Calculated properties

At the SCAN+rVV10 level, ordered MgSc2Sn1.5Si0.5 (Amm2) (remark: doubtful: it includes the strain energy of another functional's geometry) shows an enthalpy of mixing ΔH_mix from the P4/mbm end members MgSc2Sn2 and MgSc2Si2 of 21.82 meV per atom.